DFT results

PbNd3Sn3TaO14 in C2/c
functional: r2SCAN
shear modulus G: 90 GPa
E: 230 GPa